Simulation summary

## unsupported 6-cation-layer HfO2 (-111) slab cleaved from the monoclinic P21/c phase, bare, doped with 2 La for Hf and 1 O vacancy per 44 Å² cell, dopants in the second cation layer
LDA on r2SCAN+rVV10 geometries results
remark: not checked against measurements
energy to incorporate lanthanum from hexagonal La2O3 while expelling monoclinic HfO2: 0.625 eV per La
change in vacuum-level discontinuity on dopant incorporation (surface near the dopants minus remote surface): -0.75 eV

## a free-standing (-111) film of 6 cation layers cut from monoclinic (P21/c) ZrO2, bare, doped with 2 La for Zr and 1 O vacancy per 44 Å² cell, dopants in the middle layers
r2SCAN+rVV10 results
remark: not checked against measurements
energy to incorporate lanthanum from hexagonal La2O3 while expelling monoclinic ZrO2: 0.906 eV per La
absolute value of the change in the vacuum potential jump on dopant incorporation: 0.34 eV